Relaxed structures from a DFT study of these cases:
- a Si vacancy with added 2 H near the interface of SiO2 on the polar faces of 4H-SiC
- a Si vacancy near the interface of SiO2 on the polar faces of 4H-SiC

They can include metastable forms and reference structures, such as a clean host or a free molecule. Learned potentials proposed many of the starting structures, and made any amorphous part.

A periodic cell (C91H10O63Si119, charge +2), relaxed in r2SCAN:
283
Lattice="11.0972 0 0 -0.4268 11.089 0 -0.8096 0.6209 25.9901" pbc="T T T"
C 4.041 4.614 0.498
C 4.913 1.62 0.644
C 3.128 7.593 0.567
C 10.838 0.086 0.746
C 7.947 1.012 0.73
C 0.954 5.276 0.717
C 6.134 6.84 0.673
C 8.26 9.002 0.685
C 2.303 10.536 0.745
C 1.875 2.357 0.753
C 10.004 3.023 0.772
C 7.02 3.865 0.763
C 9.165 6.041 0.799
C 0.164 8.263 0.787
C 5.286 9.794 0.765
Si 3.61 2.878 1.232
Si 2.734 5.83 1.156
Si 6.584 2.151 1.337
Si 5.724 5.107 1.277
Si 7.834 7.295 1.331
Si 4.848 8.059 1.294
Si 1.877 8.792 1.319
Si 7.018 10.294 1.259
Si 4.019 11.02 1.349
Si 1.447 0.636 1.369
Si 0.594 3.552 1.372
Si 8.725 4.29 1.376
Si -0.242 6.56 1.422
Si 9.968 9.473 1.362
Si 9.622 1.337 1.485
C 2.745 5.821 3.115
C 6.59 2.126 3.228
C 3.615 2.876 3.161
C 5.724 5.087 3.183
C 7.868 7.293 3.22
C 4.865 8.046 3.192
C 1.9 8.78 3.216
C 9.995 9.496 3.248
C 7.028 10.285 3.183
C 4.029 11.012 3.233
C 1.464 0.643 3.253
C 9.599 1.361 3.323
C 0.615 3.585 3.254
C 8.732 4.329 3.253
C -0.227 6.547 3.279
Si 3.181 1.155 3.848
Si 5.308 3.363 3.833
Si 2.338 4.104 3.812
Si 7.435 5.568 3.84
Si 4.445 6.317 3.808
Si 1.494 7.049 3.837
Si 6.583 8.544 3.817
Si 3.602 9.282 3.849
Si 6.167 0.403 3.85
Si 0.208 1.87 3.911
Si 8.296 2.605 3.879
Si 10.442 4.818 3.88
Si 9.577 7.779 3.874
Si 0.616 10 3.868
Si 8.722 10.724 3.887
C 5.32 3.357 5.744
C 2.35 4.105 5.733
C 7.45 5.569 5.741
C 4.462 6.32 5.722
C 1.503 7.051 5.741
C 6.595 8.539 5.729
C 6.175 0.392 5.753
C 3.188 1.15 5.759
C 0.206 1.872 5.794
C 8.303 2.603 5.766
C 10.45 4.824 5.766
C 9.592 7.782 5.765
C 3.614 9.28 5.755
C 0.628 10.004 5.774
C 8.73 10.727 5.776
Si 7.872 7.301 6.348
Si 1.487 0.644 6.398
Si 9.585 1.367 6.381
Si 6.593 2.112 6.372
Si 3.62 2.871 6.38
Si 0.649 3.605 6.373
Si 8.736 4.331 6.359
Si 5.738 5.088 6.353
Si 2.774 5.824 6.375
Si -0.203 6.554 6.357
Si 4.892 8.042 6.362
Si 1.918 8.774 6.384
Si 10.017 9.505 6.391
Si 7.022 10.251 6.388
Si 4.042 11.003 6.383
C 8.75 4.324 8.248
C -0.185 6.558 8.245
C 7.885 7.304 8.24
C 1.49 0.648 8.301
C 9.589 1.361 8.267
C 6.597 2.103 8.268
C 3.63 2.869 8.293
C 0.664 3.605 8.263
C 5.746 5.093 8.252
C 2.784 5.828 8.29
C 4.907 8.044 8.271
C 1.928 8.776 8.29
C 10.026 9.509 8.293
C 7.029 10.253 8.296
C 4.047 11.002 8.291
Si 10.063 3.073 8.844
Si 7.01 3.835 8.835
Si 9.195 6.076 8.797
Si 7.886 0.89 8.924
Si 4.898 1.633 8.938
Si 1.929 2.378 8.925
Si 4.054 4.592 8.919
Si 1.084 5.323 8.905
Si 6.184 6.814 8.882
Si 3.217 7.553 8.931
Si 0.221 8.279 8.898
Si 8.312 9.019 8.899
Si 5.319 9.765 8.92
Si 2.346 10.505 8.92
Si -0.65 11.24 8.912
C 10.087 3.052 10.716
C 7.011 3.831 10.699
C 9.215 6.068 10.653
C 1.936 2.388 10.848
C 4.073 4.604 10.844
C 1.102 5.318 10.833
C 6.21 6.822 10.814
C 0.223 8.274 10.806
C 8.312 9.001 10.833
C 5.318 9.778 10.824
C 2.34 10.515 10.82
C -0.655 11.241 10.826
C 7.889 0.89 10.859
C 4.899 1.642 10.88
C 3.244 7.568 10.862
Si 8.769 4.304 11.083
Si 7.938 7.242 11.276
Si 1.486 0.658 11.428
Si 5.803 5.085 11.392
Si -0.203 6.53 11.369
Si 1.931 8.792 11.439
Si 10.033 9.512 11.401
Si 9.597 1.387 11.461
Si 6.618 2.149 11.463
Si 3.63 2.897 11.509
Si 0.639 3.596 11.456
Si 2.816 5.849 11.479
Si 4.965 8.082 11.526
Si 7.006 10.24 11.473
Si 4.034 10.995 11.488
C 8.799 4.264 12.816
O 8.172 6.991 13.053
C 1.46 0.664 13.304
C 5.885 5.139 13.293
C -0.233 6.496 13.294
C 1.901 8.805 13.323
C 9.975 9.49 13.31
C 6.621 2.204 13.413
C 0.606 3.604 13.438
C 2.867 5.904 13.4
C 6.907 10.241 13.357
C 4.004 11.012 13.415
C 9.572 1.393 13.487
C 3.614 2.946 13.491
C 5.09 8.201 13.513
Si 7.693 5.332 13.747
Si 9.615 7.732 13.725
Si 10.253 4.755 13.837
Si 8.365 2.831 13.882
Si 1.473 7.084 13.913
Si 0.617 10.02 13.92
Si 8.63 10.705 13.94
Si 6.14 0.449 13.981
Si 3.164 1.167 13.973
Si 0.212 1.854 14.019
Si 5.377 3.454 14.004
Si 4.676 6.42 13.971
Si 2.299 4.224 14.064
C 6.375 8.947 14.146
Si 3.602 9.258 14.074
C 8.764 4.467 15.147
O 9.129 7.731 15.32
H 1.235 7.159 15.354
O 8.408 10.269 15.533
O 6.023 0.484 15.605
O 2.939 1.066 15.609
O 5.556 3.702 15.637
O 4.896 6.256 15.604
Si 7.491 8.895 15.584
O 0.642 10.212 15.572
O 0.359 1.642 15.727
O 2.004 4.524 15.677
O 3.309 9.017 15.694
H 9.15 6.931 15.866
Si 1.535 0.548 16.228
H 8.707 4.545 16.233
Si 5.216 4.988 16.568
H -0.579 1.805 17.037
Si 2.407 5.204 17.1
O 2.417 6.822 17.115
Si 3.071 8.315 17.145
O 7.587 8.294 17.082
Si 6.232 0.75 17.156
O 7.592 1.681 17.229
O 3.888 4.654 17.427
O 6.267 5.353 17.741
O 1.639 0.513 17.831
O 4.983 1.583 17.758
O 4.537 8.204 17.811
O 6.02 10.435 17.948
O 10.131 1.808 17.983
O 2.116 9.208 18.115
O 1.495 4.626 18.311
Si 8.5 2.242 18.403
O 8.614 3.832 18.502
H -0.284 2.136 18.636
O 8.808 6.494 18.622
Si 8.066 7.952 18.614
Si 5.483 9.105 18.748
Si 1.499 10.442 18.968
Si 4.57 2.274 19.168
O 2.991 2.624 19.224
Si 5.83 5.118 19.333
O 6.635 8.125 19.346
O 9.066 8.932 19.391
O 5.464 3.558 19.478
Si 8.624 5.136 19.501
Si 1.894 3.73 19.615
O 0.07 10.248 19.647
O 8.136 1.468 19.739
H 4.771 6.006 19.795
O 0.472 2.995 20.038
O 4.67 9.599 20.02
O 7.188 5.288 20.21
O 2.452 10.843 20.219
O 4.984 1.218 20.301
Si 9.952 9.68 20.525
O 9.775 4.849 20.585
Si 3.998 10.861 20.734
O 2.425 4.609 20.874
Si -0.536 3.579 21.237
O 9.07 10.867 21.197
Si 8.611 1.126 21.268
O 9.555 2.398 21.638
O 0.994 6.63 21.677
O -0.554 8.761 21.712
O 7.302 0.975 22.196
Si 1.632 5.225 22.166
O 4.472 10.742 22.265
O 0.411 4.144 22.422
Si 0.084 7.587 22.622
Si 5.602 11.56 23.109
O 9.92 6.712 23.159
O 2.476 5.53 23.505
O 5.232 1.616 23.874
O 1.057 8.032 23.852
O 8.831 4.416 24.084
O 4.013 3.69 24.19
O 3.879 8.129 24.22
O 9.75 1.994 24.281
O 5.047 5.961 24.291
O 6.634 8.237 24.253
O 2.394 10.112 24.32
O 8.695 10.344 24.309
O 6.16 10.652 24.296
O -0.013 11.197 24.311
O 2.603 1.561 24.352
Si 9.566 5.842 24.468
Si 3.637 5.17 24.603
Si 2.378 8.54 24.686
Si 4.037 2.209 24.76
Si 5.279 7.492 24.792
Si 7.3 9.646 24.823
Si 1.485 11.297 24.894
Si 9.622 11.592 24.872
Si 8.795 3.083 25.038
O 7.451 2.097 25.322
O -0.101 5.681 25.265
O 8.516 6.73 25.335
H 0.989 2.989 25.647
H 6.245 4.473 25.657
H -0.667 8.834 25.681
H 4.441 10.434 25.663

A periodic cell (C91H10O63Si119, net moment 2 μB), relaxed in r2SCAN:
283
Lattice="11.0972 0 0 -0.4268 11.089 0 -0.8096 0.6209 25.9901" pbc="T T T"
C 4.057 4.631 0.505
C 4.927 1.629 0.644
C 3.168 7.621 0.632
C 7.954 1.037 0.734
C 0.966 5.296 0.725
C 6.154 6.859 0.701
C 8.271 9.022 0.701
C 10.845 0.107 0.76
C 1.88 2.377 0.755
C 10.007 3.047 0.781
C 7.027 3.885 0.776
C 9.177 6.062 0.813
C 0.178 8.284 0.8
C 5.298 9.811 0.78
C 2.312 10.555 0.754
Si 3.62 2.893 1.232
Si 2.748 5.848 1.17
Si 6.59 2.17 1.347
Si 5.733 5.125 1.295
Si 4.873 8.081 1.335
Si 1.89 8.814 1.342
Si 7.027 10.317 1.269
Si 1.453 0.656 1.376
Si 0.599 3.574 1.381
Si 8.731 4.312 1.389
Si -0.231 6.58 1.433
Si 7.849 7.316 1.353
Si 9.978 9.495 1.376
Si 4.028 11.038 1.359
Si 9.627 1.36 1.492
C 2.743 5.838 3.124
C 6.586 2.146 3.233
C 3.612 2.893 3.159
C 5.721 5.106 3.194
C 7.868 7.314 3.234
C 4.871 8.067 3.217
C 1.897 8.8 3.23
C 7.026 10.307 3.189
C 4.027 11.031 3.238
C 1.461 0.663 3.256
C 9.594 1.383 3.327
C 0.611 3.604 3.259
C 8.728 4.351 3.261
C -0.229 6.567 3.286
C 9.992 9.516 3.256
Si 5.301 3.382 3.842
Si 2.332 4.12 3.819
Si 4.441 6.336 3.824
Si 6.584 8.566 3.837
Si 6.163 0.424 3.86
Si 3.176 1.173 3.855
Si 0.202 1.89 3.918
Si 8.29 2.627 3.889
Si 10.437 4.839 3.891
Si 7.43 5.589 3.855
Si 1.489 7.067 3.851
Si 9.574 7.799 3.889
Si 3.599 9.302 3.865
Si 0.61 10.022 3.879
Si 8.718 10.746 3.897
C 5.303 3.376 5.742
C 2.333 4.119 5.731
C 7.433 5.591 5.747
C 4.444 6.338 5.727
C 1.483 7.068 5.747
C 6.581 8.56 5.736
C 6.16 0.412 5.753
C 3.174 1.168 5.758
C 0.191 1.893 5.793
C 8.287 2.627 5.77
C 10.433 4.845 5.77
C 9.575 7.802 5.771
C 3.598 9.299 5.759
C 0.61 10.026 5.773
C 8.715 10.75 5.778
Si 1.471 0.664 6.405
Si 9.57 1.391 6.388
Si 6.575 2.133 6.378
Si 3.603 2.888 6.388
Si 0.63 3.624 6.383
Si 8.718 4.356 6.376
Si 5.719 5.106 6.364
Si 2.752 5.838 6.382
Si -0.226 6.574 6.375
Si 7.855 7.322 6.367
Si 4.875 8.062 6.373
Si 1.896 8.794 6.389
Si 9.999 9.527 6.402
Si 7.006 10.273 6.398
Si 4.027 11.022 6.391
C 5.715 5.109 8.247
C 7.851 7.328 8.242
C 1.467 0.667 8.296
C 9.568 1.389 8.259
C 6.569 2.125 8.26
C 3.602 2.883 8.288
C 0.633 3.624 8.263
C 8.72 4.354 8.253
C 2.747 5.836 8.278
C -0.224 6.578 8.253
C 4.875 8.06 8.267
C 1.892 8.796 8.278
C 9.997 9.532 8.288
C 7.004 10.276 8.289
C 4.022 11.019 8.286
Si 6.981 3.856 8.845
Si 9.148 6.111 8.84
Si 7.863 0.917 8.917
Si 4.872 1.649 8.943
Si 1.899 2.398 8.93
Si 10.028 3.103 8.858
Si 4.022 4.607 8.923
Si 1.042 5.343 8.916
Si 6.155 6.829 8.899
Si 3.172 7.561 8.913
Si 0.185 8.298 8.906
Si 8.281 9.039 8.916
Si 5.296 9.782 8.924
Si 2.32 10.52 8.919
Si -0.677 11.263 8.914
C 10.04 3.091 10.721
C 6.972 3.848 10.696
C 9.143 6.118 10.688
C 7.866 0.925 10.82
C 1.895 2.405 10.839
C 4.025 4.608 10.834
C 1.04 5.338 10.829
C 6.152 6.828 10.794
C 3.169 7.563 10.806
C 0.176 8.293 10.801
C 8.277 9.04 10.813
C 5.293 9.784 10.821
C 2.314 10.522 10.81
C -0.682 11.27 10.811
C 4.867 1.65 10.874
Si 8.719 4.353 11.116
Si 1.459 0.671 11.418
Si 5.76 5.094 11.401
Si -0.274 6.553 11.4
Si 7.85 7.304 11.448
Si 1.885 8.795 11.422
Si 9.992 9.54 11.4
Si 9.569 1.421 11.464
Si 6.595 2.163 11.46
Si 3.59 2.899 11.51
Si 0.592 3.617 11.467
Si 2.754 5.847 11.464
Si 4.887 8.06 11.466
Si 6.997 10.271 11.45
Si 4.012 10.995 11.485
C 8.733 4.311 12.841
C 1.46 0.675 13.281
C 5.809 5.074 13.281
C -0.28 6.527 13.319
C 7.949 7.189 13.31
C 4.752 8.02 13.317
C 1.856 8.803 13.304
C 9.997 9.552 13.289
C 7.027 10.449 13.283
C 6.599 2.186 13.395
C 0.557 3.62 13.429
C 2.775 5.852 13.381
C 3.999 10.986 13.408
C 9.579 1.441 13.455
C 3.568 2.917 13.48
Si 7.628 5.426 13.817
Si 9.564 7.806 13.768
Si 8.341 2.863 13.9
Si 10.182 4.777 13.866
Si 4.574 6.314 13.929
Si 1.426 7.075 13.895
Si 0.605 10.048 13.887
Si 8.699 10.763 13.935
Si 6.137 0.435 13.978
Si 3.149 1.143 13.974
Si 0.213 1.871 14.009
Si 5.333 3.418 13.974
Si 3.556 9.222 14.033
Si 2.238 4.192 14.058
H 6.747 8.274 15.116
C 8.71 4.389 15.168
H 1.224 7.178 15.352
O 6.035 0.452 15.599
O 2.94 0.994 15.608
O 5.498 3.627 15.61
O 4.808 6.184 15.566
O 9.619 7.949 15.551
O 0.624 10.186 15.553
O 8.698 10.489 15.585
O 0.418 1.644 15.675
O 1.992 4.481 15.682
O 3.325 8.957 15.662
H -0.582 7.989 15.933
O 7.065 8.36 16.033
Si 1.515 0.526 16.238
H 8.69 4.425 16.254
Si 8.48 9.063 16.279
Si 5.197 4.928 16.526
H 10.401 1.763 17.104
Si 2.414 5.138 17.109
O 2.456 6.758 17.095
Si 3.101 8.254 17.117
Si 6.22 0.778 17.151
O 7.44 1.823 17.322
O 3.895 4.587 17.428
O 6.294 5.282 17.658
O 4.882 1.459 17.776
O 4.559 8.209 17.805
O 8.969 8.979 17.788
O 1.21 11.484 17.84
O 6.131 10.439 17.862
O 10 1.516 17.951
O 2.08 9.089 18.068
O 1.509 4.6 18.34
Si 8.604 2.164 18.393
O 8.747 3.783 18.534
Si 5.622 9.096 18.622
O 8.996 6.493 18.715
Si 8.458 8 18.992
O 6.851 8.119 19.013
Si 1.491 10.313 18.955
Si 4.56 2.23 19.17
O 2.995 2.614 19.292
Si 5.895 5.052 19.251
O 5.496 3.5 19.432
Si 8.72 5.086 19.497
Si 1.886 3.718 19.664
H 4.851 5.959 19.72
O 0.086 10.005 19.686
O 8.157 1.456 19.781
O 4.915 9.586 19.977
O 7.241 5.258 20.131
O 0.528 3.011 20.199
O 2.539 10.653 20.162
O 4.969 1.184 20.323
O 9.079 8.569 20.353
O 9.808 4.882 20.666
Si 4.087 10.77 20.677
O 2.436 4.668 20.887
Si -0.981 9.702 20.864
Si 8.669 1.174 21.285
Si -0.511 3.61 21.306
O 9.262 10.998 21.317
O 9.524 2.484 21.729
O 1.047 6.71 21.763
O -0.205 9.052 22.126
O 7.354 0.934 22.217
Si 1.654 5.26 22.185
O 4.534 10.657 22.23
O 0.418 4.223 22.507
Si 0.197 7.641 22.782
Si 5.627 11.524 23.076
O 9.961 6.802 23.208
O 2.536 5.523 23.514
O 5.216 1.572 23.828
O 8.829 4.458 24.095
O 1.143 7.898 24.073
O 4.098 3.698 24.221
O 9.757 2.029 24.315
O 5.082 5.987 24.314
O 3.935 8.179 24.272
O 6.673 8.247 24.277
O 2.377 10.107 24.33
O 8.708 10.371 24.331
O 6.163 10.657 24.315
O -0.005 11.24 24.33
O 2.62 1.576 24.362
Si 9.583 5.876 24.473
Si 3.679 5.176 24.613
Si 4.07 2.202 24.75
Si 5.32 7.51 24.824
Si 2.442 8.556 24.777
Si 7.315 9.667 24.84
Si 1.494 11.314 24.902
Si 9.628 11.624 24.887
Si 8.792 3.121 25.045
O 7.438 2.141 25.323
O -0.101 5.66 25.285
O 8.539 6.76 25.353
H 0.988 3.01 25.65
H 6.249 4.494 25.671
H -0.652 8.859 25.695
H 4.455 10.441 25.678

A periodic cell (C91H10O63Si119, net moment 2 μB), relaxed in r2SCAN:
283
Lattice="11.0972 0 0 -0.4268 11.089 0 -0.8096 0.6209 25.9901" pbc="T T T"
C 4.062 4.635 0.5
C 4.936 1.631 0.638
C 3.173 7.628 0.631
C 7.958 1.044 0.733
C 0.97 5.302 0.724
C 6.158 6.864 0.698
C 8.275 9.03 0.697
C 10.849 0.115 0.758
C 1.884 2.383 0.752
C 10.01 3.054 0.778
C 7.031 3.892 0.775
C 9.181 6.069 0.813
C 0.182 8.291 0.797
C 5.303 9.816 0.776
C 2.317 10.562 0.75
Si 3.626 2.897 1.226
Si 2.753 5.854 1.167
Si 6.594 2.177 1.347
Si 5.737 5.131 1.294
Si 4.878 8.087 1.333
Si 1.894 8.821 1.34
Si 7.031 10.323 1.268
Si 1.458 0.663 1.374
Si 0.603 3.58 1.379
Si 8.735 4.32 1.389
Si -0.227 6.587 1.432
Si 7.852 7.324 1.351
Si 9.982 9.502 1.374
Si 4.033 11.043 1.357
Si 9.63 1.367 1.49
C 2.746 5.845 3.121
C 6.59 2.154 3.233
C 3.616 2.9 3.156
C 5.724 5.115 3.192
C 7.872 7.322 3.232
C 4.875 8.075 3.215
C 1.9 8.809 3.228
C 7.03 10.315 3.188
C 4.031 11.038 3.236
C 1.464 0.671 3.254
C 9.597 1.391 3.325
C 0.614 3.611 3.257
C 8.731 4.359 3.261
C -0.226 6.575 3.285
C 9.996 9.524 3.254
Si 5.304 3.39 3.841
Si 2.336 4.127 3.817
Si 4.444 6.344 3.822
Si 1.492 7.075 3.848
Si 6.588 8.575 3.837
Si 6.166 0.432 3.859
Si 3.18 1.181 3.853
Si 0.206 1.899 3.917
Si 8.293 2.635 3.889
Si 10.441 4.847 3.89
Si 7.434 5.598 3.855
Si 9.577 7.808 3.888
Si 3.602 9.31 3.863
Si 0.614 10.03 3.878
Si 8.722 10.754 3.896
C 5.305 3.386 5.741
C 2.336 4.128 5.73
C 7.435 5.601 5.746
C 4.447 6.348 5.726
C 1.486 7.078 5.744
C 6.584 8.57 5.735
C 6.163 0.422 5.752
C 3.176 1.178 5.757
C 0.194 1.902 5.792
C 8.29 2.636 5.769
C 10.436 4.854 5.769
C 9.578 7.813 5.77
C 3.6 9.309 5.757
C 0.613 10.036 5.772
C 8.717 10.76 5.777
Si 1.473 0.674 6.404
Si 9.572 1.4 6.388
Si 6.578 2.143 6.379
Si 3.605 2.898 6.387
Si 0.632 3.633 6.383
Si 8.72 4.365 6.376
Si 5.722 5.116 6.363
Si 2.755 5.847 6.38
Si -0.223 6.584 6.374
Si 7.857 7.333 6.367
Si 4.877 8.072 6.373
Si 1.898 8.804 6.388
Si 10.002 9.537 6.402
Si 7.008 10.283 6.398
Si 4.029 11.031 6.39
C 5.718 5.12 8.246
C 7.854 7.34 8.242
C 1.468 0.678 8.296
C 9.569 1.399 8.26
C 6.571 2.136 8.26
C 3.604 2.894 8.288
C 0.634 3.636 8.263
C 8.722 4.364 8.253
C 2.749 5.846 8.276
C -0.222 6.59 8.252
C 4.876 8.072 8.266
C 1.893 8.807 8.277
C 9.999 9.544 8.288
C 7.006 10.289 8.287
C 4.024 11.03 8.285
Si 6.982 3.866 8.846
Si 9.152 6.121 8.835
Si 7.864 0.928 8.922
Si 4.874 1.66 8.943
Si 1.901 2.41 8.929
Si 10.029 3.114 8.859
Si 4.025 4.618 8.924
Si 1.044 5.355 8.915
Si 6.155 6.84 8.897
Si 3.172 7.573 8.911
Si 0.185 8.311 8.908
Si 8.283 9.054 8.916
Si 5.301 9.795 8.926
Si 2.322 10.531 8.918
Si -0.676 11.274 8.915
C 10.04 3.102 10.726
C 6.973 3.859 10.698
C 9.148 6.126 10.683
C 7.866 0.932 10.822
C 1.896 2.418 10.838
C 4.027 4.621 10.835
C 1.041 5.352 10.829
C 6.153 6.84 10.791
C 3.167 7.576 10.802
C 0.175 8.308 10.807
C 8.279 9.054 10.813
C 5.297 9.798 10.821
C 2.314 10.535 10.808
C -0.681 11.282 10.816
C 4.869 1.661 10.872
Si 8.718 4.364 11.119
Si 1.462 0.684 11.416
Si 5.762 5.107 11.406
Si -0.272 6.567 11.403
Si 7.856 7.316 11.421
Si 1.886 8.809 11.424
Si 9.988 9.553 11.405
Si 9.565 1.431 11.463
Si 6.597 2.17 11.463
Si 3.592 2.91 11.507
Si 0.594 3.631 11.465
Si 2.756 5.861 11.464
Si 4.885 8.077 11.459
Si 6.999 10.279 11.488
Si 4.016 11.005 11.483
C 8.734 4.324 12.845
C 1.465 0.69 13.281
C 5.809 5.089 13.29
C -0.281 6.545 13.323
C 7.999 7.156 13.273
C 4.73 8.029 13.3
C 1.852 8.82 13.306
C 9.988 9.575 13.309
C 7.016 10.394 13.313
C 6.599 2.192 13.398
C 0.56 3.638 13.426
C 2.777 5.867 13.377
C 4.004 10.994 13.401
C 9.585 1.455 13.483
C 3.568 2.929 13.474
Si 7.622 5.426 13.835
Si 9.573 7.83 13.794
Si 8.335 2.874 13.9
Si 10.183 4.792 13.867
Si 4.577 6.333 13.94
Si 1.43 7.089 13.897
Si 0.605 10.066 13.886
Si 8.661 10.776 13.894
Si 6.157 0.415 13.967
Si 3.163 1.151 13.965
Si 0.226 1.892 14.005
Si 5.333 3.423 13.972
Si 3.56 9.234 14.034
Si 2.244 4.208 14.053
C 8.708 4.398 15.171
H 1.232 7.187 15.353
O 6.026 0.473 15.59
O 2.963 0.987 15.601
O 5.477 3.624 15.609
O 4.758 6.171 15.573
O 9.607 7.982 15.553
O 0.609 10.21 15.555
O 0.457 1.676 15.677
O 1.995 4.483 15.679
O 3.319 8.957 15.66
O 8.69 10.515 15.69
H -0.607 8.124 15.941
O 6.973 8.335 16.024
Si 1.541 0.537 16.236
H 8.686 4.442 16.257
Si 8.334 8.929 16.332
H 8.934 11.242 16.358
Si 5.18 4.927 16.523
H 10.404 1.823 17.004
Si 2.406 5.138 17.11
O 2.433 6.757 17.108
Si 3.106 8.244 17.11
Si 6.109 0.758 17.151
O 7.234 1.895 17.406
O 3.886 4.59 17.445
O 9.715 1.335 17.492
O 6.298 5.245 17.646
O 4.739 1.375 17.765
O 4.554 8.172 17.809
O 9.017 8.963 17.795
O 1.188 11.495 17.842
O 6.104 10.448 17.867
O 2.083 9.1 18.046
Si 8.535 2.126 18.316
O 1.492 4.576 18.329
O 8.88 3.704 18.494
Si 5.64 9.063 18.591
O 8.991 6.449 18.695
Si 1.495 10.308 18.947
Si 8.482 7.972 18.983
O 6.876 8.116 19.035
Si 4.513 2.18 19.16
Si 5.901 4.987 19.23
O 2.958 2.576 19.308
O 5.464 3.443 19.384
Si 8.755 5.028 19.456
O 8.272 1.374 19.717
Si 1.864 3.697 19.655
H 4.898 5.913 19.746
O 0.088 10.009 19.679
O 4.921 9.549 19.954
O 7.273 5.117 20.085
O 0.503 2.973 20.172
O 2.544 10.633 20.154
O 4.976 1.15 20.308
O 9.125 8.51 20.351
O 9.822 4.855 20.647
Si 4.1 10.729 20.657
O 2.417 4.639 20.877
Si -0.962 9.665 20.861
Si 8.688 1.129 21.261
Si -0.517 3.577 21.298
O 9.269 10.949 21.329
O 9.512 2.453 21.715
O 1.048 6.678 21.767
O -0.168 9.036 22.121
O 7.346 0.909 22.157
Si 1.647 5.228 22.185
O 4.543 10.624 22.214
O 0.414 4.183 22.497
Si 0.213 7.623 22.784
Si 5.629 11.509 23.047
O 9.966 6.8 23.207
O 2.534 5.482 23.51
O 5.216 1.56 23.795
O 8.828 4.463 24.092
O 1.162 7.879 24.072
O 4.142 3.7 24.227
O 9.75 2.034 24.311
O 5.08 5.998 24.305
O 3.942 8.193 24.271
O 6.677 8.254 24.276
O 2.369 10.109 24.324
O 8.72 10.372 24.331
O 6.181 10.668 24.297
O 0 11.26 24.324
O 2.632 1.583 24.358
Si 9.582 5.879 24.474
Si 3.689 5.17 24.61
Si 4.09 2.199 24.74
Si 5.323 7.518 24.822
Si 2.448 8.561 24.776
Si 7.323 9.674 24.836
Si 1.499 11.324 24.899
Si 9.632 11.632 24.886
Si 8.788 3.127 25.043
O 7.431 2.152 25.322
O -0.101 5.662 25.284
O 8.539 6.765 25.352
H 0.992 3.015 25.647
H 6.253 4.5 25.671
H -0.648 8.866 25.692
H 4.462 10.447 25.673
